Calculated properties

Within r²SCAN ΔSCF on r²SCAN+rVV10 geometries, a surface Hf atom (bonded to 6 O, and to C of the adsorbate; 1.4 Å below the adsorbate-free surface's top heavy atom) beside intact adsorbed acetylacetone (enol) on bare, unpassivated ($\bar{1}$11) surface of the monoclinic polymorph of HfO$_{2}$ (coverage 0.76 per nm²) (remark: its lab check passed, but had no case like this; at best metastable, as a reacted form is lower; less sure for a transition metal in a compound) is found to have a core-level Hf 4f7/2 binding-energy shift (relative to the substrate's own line) of 0.01 eV, an initial-state part of the Hf 4f7/2 shift (relative to the substrate's own line) of 0.03 eV and a final-state (screening) part of the Hf 4f7/2 shift (relative to the substrate's own line) of -0.02 eV.

A Hf atom (in C10H12HfLaO3; bonded to 3 O, and to 2 O of the surface) of the adsorbed product of the step Hf-O-H* + LaCp3 → Hf-O-La(C5H5)2* + CpH (earlier: HfCl4 binds at O-H and loses Cl as HCl, then H2O replaces the grafted group's Cl with OH, releasing HCl (three times)) on α-cristobalite SiO2(101) with 4.9 single silanols per nm² (coverage 0.61 per nm²) was studied in PBEsol ΔSCF on r²SCAN+rVV10 geometries (remark: not checked against measurements; the product may have lower forms; less sure, as electrons probably drifted into a level that the hole pulls down; less sure for a transition metal in a compound), where its core-level Hf 4f7/2 binding-energy shift (relative to Hf bonded to 4 Cl in gaseous HfCl4) equals -1.74 eV.